In$_{3}$Cu$_{2}$Au$_{3}$Pd in P-62m, no. 189, (10-10) surface plane, film thickness 6.6 Å
functional: vdW-DF3-opt1
D(E) averaged from about 0.2 eV below to about 0.2 eV above E$_{F}$: 0.422 states/eV per atom

Ni$_{4}$HfP$_{2}$ in P4$_{2}$/mnm, no. 136, (001) surface plane, film thickness 8.8 Å
functional: r2SCAN+rVV10
D(E) averaged from about 0.2 eV below to about 0.2 eV above E$_{F}$: 0.702 states/eV per atom

Ga$_{3}$InN$_{2}$As$_{2}$ in Cm, no. 8
functional: r2SCAN+D3(BJ)
D(E) averaged from about 0.2 eV below to about 0.2 eV above E$_{F}$: 0.157 states/eV per atom

InAgSr$_{3}$, thin (001)-oriented layer, film thickness ca. 11 Å, Miller indices {110} in the underlying tetragonal lattice, Tl substitution at the outermost In positions
functional: hybrid DFT (HSE06)
remark: doubtful
D(E) averaged from about 0.2 eV below to about 0.2 eV above E$_{F}$: 0.754 states/eV per atom

In$_{8}$ZnAg$_{3}$ in Pm-3m, no. 221, (111) surface plane, film thickness 7.5 Å
functional: hybrid DFT (HSE06)
remark: doubtful
D(E) averaged from about 0.2 eV below to about 0.2 eV above E$_{F}$: 0.340 states/eV per atom

Ag$_{3}$BaSb$_{2}$ in C2/m, no. 12, (110) surface plane, film thickness 13.2 Å
functional: DFT (r2SCAN)
D(E) averaged from about 0.2 eV below to about 0.2 eV above E$_{F}$: 0.174 states/eV per atom

CuTiHf in P4/mmm, no. 123, (101) surface plane, film thickness 11.7 Å
functional: DFT (LDA)
D(E) averaged from about 0.2 eV below to about 0.2 eV above E$_{F}$: 0.889 states/eV per atom

Al$_{5}$Ga in P-3m1, no. 164, (10-10) surface plane, film thickness 7.4 Å
functional: DFT-PBEsol
D(E) averaged from about 0.2 eV below to about 0.2 eV above E$_{F}$: 0.436 states/eV per atom

SnRh$_{2}$Fe in I4/mmm, no. 139
functional: HSE03
D(E) averaged from about 0.2 eV below to about 0.2 eV above E$_{F}$: 0.230 states/eV per atom
electron spin polarization in an energy window around E$_{F}$: -7.42 %
largest atomic spin magnetic moment: 3.608 μ_B

AgCu2Al in P4mm, (110) surface, 6.5 Å film
functional: GAM
remark: doubtful: the k-mesh, or the interpolation on it, may be too coarse
D(E) averaged from about 0.2 eV below to about 0.2 eV above E$_{F}$: 0.314 states/eV per atom

Au5Cu in Amm2, (010) surface, 8.5 Å film
functional: DFT-PBEsol
D(E) averaged from about 0.2 eV below to about 0.2 eV above E$_{F}$: 0.345 states/eV per atom

Mn$_{3}$TaTi$_{2}$ in P4/mmm, no. 123
functional: AM05
D(E) averaged from about 0.2 eV below to about 0.2 eV above E$_{F}$: 0.877 states/eV per atom

TaCaN$_{2}$ in R-3m, no. 166
functional: rev-vdW-DF2
D(E) averaged from about 0.2 eV below to about 0.2 eV above E$_{F}$: 0.334 states/eV per atom
mean Fermi speed: 5.744 10⁵ m/s

Cu$_{3}$Ni$_{4}$Ti in I4/mmm, no. 139
functional: DFT (r2SCAN)
D(E) averaged from about 0.2 eV below to about 0.2 eV above E$_{F}$: 0.616 states/eV per atom

Cu$_{4}$BaP$_{2}$ in C2/m, no. 12, (110) surface plane, film thickness 7.6 Å
functional: DFT-PBEsol
D(E) averaged from about 0.2 eV below to about 0.2 eV above E$_{F}$: 0.344 states/eV per atom

Ti3Ni3Ge2Si in P-62m
functional: HSE12s
D(E) averaged from about 0.2 eV below to about 0.2 eV above E$_{F}$: 0.365 states/eV per atom